DFT results

Q: What does AM05 give for PbSi$_{5}$Ge$_{6}$ (space group P3m1, no. 156) (+3% strain applied along the [0001] axis)?
A: The calculated band gap is 0.0 eV.

Task: estimate the DFT-LDA result for ordered Ga$_{0.6}$Al$_{0.4}$As (space group R3m, no. 160).
Answer: hole mass (harmonic mean over directions) 0.133 m_e